Calculated properties

Calculations on monoclinic Gd8Si4O19 (No. 4) with HSE06 hybrid DFT yield a calculated band gap of 4.2 eV. With r2SCAN+rVV10, we obtain for hexagonal NaC7Bi3 (No. 175) a calculated band gap of 0.0 eV. Calculations on TlPr7V4O16(AsO4)4 (I-42m) with r2SCAN meta-GGA (remark: 4f levels left out) yield a calculated band gap of 2.3 eV. With r2SCANh, we obtain for monoclinic Mg10Mn3O16 (No. 12) a calculated band gap of 3.8 eV.